DFT results

Compound	Symmetry	Case	Method	Surface energy [J/m^2]
tetragonal Ti₈CN₄	P4̄m2	(0 0 1) facet	PBEsol	2.02